DFT results

Crystal & Symmetry & Functional & net magnetization [μB per atom] \\
\hline
SrMg4Ag & Pmma & DFT-r2SCAN & 0.00 \\